DFT results

Q: What does HSE06 hybrid DFT give for Lu2HgF8 in Cm?
A: The calculated E_g is 5.41 eV.

Q: What does HSE06 hybrid DFT give for TlSr2TaO6 in P2_1/c?
A: The calculated E_g is 3.76 eV.

Q: What does HSE06 hybrid DFT give for Cu2SnTe3 in Cc?
A: The calculated E_g is 0.44 eV.

Q: What does HSE06 hybrid DFT give for demicheleite-(I) (BiSI) in Pnma?
A: The calculated E_g is 2.40 eV.
Experiment gives it an optical gap of 1.64 eV (optical absorption).

Q: What does r2SCAN meta-GGA give for BaAlSi in P-6m2?
A: The calculated E_g is 0.00 eV.

Q: What does r2SCAN meta-GGA give for Li2Be5H12 in P-4?
A: The calculated E_g is 3.94 eV.

Q: What does r2SCAN meta-GGA give for LiMg2Sn in F-43m?
A: The calculated E_g is 0.00 eV.

Q: What does an optimally tuned hybrid with spin-orbit coupling give for Li3Cu3V2O8 in Pm?
A: The calculated E_g is 2.78 eV.